Computed values

the gas-phase reaction Ru(EtCp)Et(CO)2 → Ru(EtCp)H(CO)2 + C2H4 was studied in r²SCAN-D4//PBE0-D3(BJ) (remark: not checked against measurements), where its activation enthalpy at 298 K (one step) equals 189.8 kJ/mol.
Within ωB97M-V//PBE0-D3(BJ), the gas-phase reaction MoOF4 + NH3 → MoOF3(NH2) + HF (remark: not checked against measurements; the barrier from the reactants' complex may be much higher) is found to have an activation enthalpy at 298 K (one step, from separated reactants) of 77.3 kJ/mol, a Gibbs energy of activation at 298 K and 1 bar (one step, from separated reactants) of 121 kJ/mol, a Gibbs energy of activation at 500 K and 1 bar (one step, from separated reactants) of 152 kJ/mol and a Gibbs energy of activation at 700 K and 1 bar (one step, from separated reactants) of 182 kJ/mol.
Within PW6B95-D3(BJ)//ωB97X-D3(BJ), the gas-phase abstraction Cu(acac)2 + OH → Cu(CH3C(O)CHC(CH2)O)(acac) + H2O (acac: acetylacetonate) (remark: the same calculation in ωB97M-V missed its lab check on activation energies) is found to have an activation enthalpy at 298 K (from separated reactants, triplet path) of -16.0 kJ/mol.
Within CCSD(T)//PBE0-D3(BJ), the gas-phase reaction SbH2(OiPr) → SbH + iPrOH (remark: not checked against measurements; the products need a change of spin) is found to have an activation enthalpy at 298 K (one step) of 186.0 kJ/mol.